First-principles data

| Formula | Symmetry | System | Method | Remark | Core-level Al 2p binding-energy shift (relative to the perfect crystal) [eV] |
|---|---|---|---|---|---|
| alpha-Al2O3 | R-3c | F on O's site next to Ga on Al's site, charge -1, atom: Al with 5 O at 1.81 to 1.99 Å and 1 F at 1.90 Å, 1.9 Å from the defect | PBEsol ΔSCF on r²SCAN geometries | such values missed their lab check, which had only other elements | 0.08 |
| w-aluminium nitride | - | interstitial H (H(i)), charge -1, atom: Al with 1 H at 1.74 Å and 4 N at 1.91 to 1.98 Å, 1.7 Å from the defect | HSE06 ΔSCF on r²SCAN geometries | such values missed their lab check, which had only other elements | -0.70 |